Simulation summary

With PBE, we obtain for zircon-type yttrium arsenate (space group I41/amd) a static k value of 10.4.
With HSE06@PBE, we obtain for In4Al2P5Sb (space group Pm) (-1.5% [001] uniaxial strain) a computed bandgap of 1.06 eV.
With r2SCAN+SOC, we obtain for C15 HfV2 (space group Fd-3m) a computed bandgap of 0.00 eV. Measurements on it find a band gap of 0 eV (C15 Laves (MgCu2 type), a metal, no gap).
With revPBE, we obtain for CuZnO2 (space group P-4m2) an electronic density of states near the Fermi level (within about 0.4 eV) of 0.635 states/eV per atom, a spin polarisation of the electronic states near the Fermi level of -49.89 % and a maximum local spin moment of 0.525 μB.
With MACE-MPA-0 (machine-learned potential), we obtain for Pb5C3Ge2 (space group P3m1) an atomic volume of 23.4 A^3/atom.
Calculations on HfSn2S5Se (space group P3m1) with PBE+D3(BJ) yield a ΔE_f of -0.89 eV/atom.
Calculations on Li4TeO5 (space group P-1) with revPBE+D3(BJ) (remark: doubtful: it includes the strain energy of another functional's geometry) yield a ΔE_f of -1.86 eV/atom.
Calculations on GaLuO3 (space group R3) with PBEsol (remark: doubtful) yield a ΔE_f of -2.62 eV/atom.
Calculations on W3MoGeSi7 (space group Imm2) (ε_biax = +1.2% in the (001) plane) with PBEsol yield a d_max from W to its first coordination shell of 2.672 Å and an out-of-plane strain ε_⊥ for the (001) orientation of -0.418 %.
With MEAM (force field), we obtain for FeCo9 (space group P-6m2) (+1.5% [1-100] uniaxial strain) an E_strain of 1.759 meV/atom and a σ_uniaxial (tensile > 0) of 3.365 GPa.
With LDA, we obtain for lithium cuprate (space group C2/c) (-0.5% [100] uniaxial strain) (remark: doubtful) an electronic density of states near the Fermi level (within about 0.2 eV) of 0.575 states/eV per atom and a σ_uniaxial (tensile > 0) of -0.729 GPa.
With MACE-MPA-0 (machine-learned potential), we obtain for Heusler Ru2HfSn (space group Fm-3m) a shear modulus (VRH average) of 107.0 GPa, a Hill-averaged Young's modulus of 276.4 GPa, a C11 of 338.6 GPa, a C12 of 162.5 GPa, a C44 of 121.8 GPa and a VRH Poisson's ratio of 0.292.
Calculations on tetragonal perovskite PTO (at p = 4 GPa) with HSE06 yield a computed smallest direct gap of 3.536 eV.
With Stillinger-Weber (force field), we obtain for ZnHgS2 (space group P3m1) an atomic volume of 22.3 A^3/atom.
Calculations on Cu2Ru2AsSb (space group P4mm) with PET-OMat-S (machine-learned potential) yield a bulk modulus B_0 of 131 GPa.
Calculations on NdMn5In (space group C2/m) with PBE yield a unit cell dimension a of 8.852 Å, a unit-cell parameter b of 5.101 Å, a c-axis length of 10.61 Å and a conventional unit cell angle β of 105.4 deg.